With PET-MAD corrected by r2SCAN, we obtain for quartz-type BPO4 (P3121) a mean linear thermal expansion coefficient from 300 to 1200 K by molecular dynamics with a DFT-corrected potential of 12.7 ×10⁻⁶ K⁻¹, an abs(mean α_L) over 300–1200 K of 12.7 ×10⁻⁶ K⁻¹ and a highest minus lowest linear CTE along the crystallographic axes (300 to 1200 K, molecular dynamics with a DFT-corrected force field) of 8.6 ×10⁻⁶ K⁻¹.
Calculations on hafnium oxide phosphate (C2/m) (temperature: 1200) with PET-MAD corrected by r2SCAN yield a mean linear thermal expansion coefficient from 300 to 1200 K by molecular dynamics with a DFT-corrected potential of 2.8 ×10⁻⁶ K⁻¹, a highest minus lowest linear CTE along the crystallographic axes (300 to 1200 K, molecular dynamics with a DFT-corrected force field) of 13.6 ×10⁻⁶ K⁻¹ and an abs(mean α_L) over 300–1200 K of 2.8 ×10⁻⁶ K⁻¹.
Calculations on BaAl2O4 (P6322) (temperature: 1200) with PET-MAD corrected by r2SCAN yield a mean linear thermal expansion coefficient from 300 to 1200 K by molecular dynamics with a DFT-corrected potential of 9.4 ×10⁻⁶ K⁻¹, a highest minus lowest linear CTE along the crystallographic axes (300 to 1200 K, molecular dynamics with a DFT-corrected force field) of 5.6 ×10⁻⁶ K⁻¹ and an abs(mean α_L) over 300–1200 K of 9.4 ×10⁻⁶ K⁻¹.
Calculations on NeSi3O6 (R-3m) (temperature: 1200) with PET-MAD corrected by r2SCAN yield a mean linear thermal expansion coefficient from 300 to 1200 K by molecular dynamics with a DFT-corrected potential of 2.5 ×10⁻⁶ K⁻¹, a highest minus lowest linear CTE along the crystallographic axes (300 to 1200 K, molecular dynamics with a DFT-corrected force field) of 0.9 ×10⁻⁶ K⁻¹ and an abs(mean α_L) over 300–1200 K of 2.5 ×10⁻⁶ K⁻¹.